Calculated properties

Within r2SCAN, the (01-18) surface of ordered Zr0.75Ti0.25N [R-3m] is found to have a surface energy γ of 1.51 J/m2.